crystal; system; method; remark; shortest bond from adsorbate Si to surface Mo [Å]; shortest bond from adsorbate H to surface Mo [Å]; longest Si-H bond length within the adsorbate [Å]
SiH4 adsorbed on Mo(110) already carrying 2.9 (CH3)3CN adsorbates per square nanometre; 1.75 nm² cell; rev-vdW-DF2; it may split as it lands; 2.50; 1.81; 1.74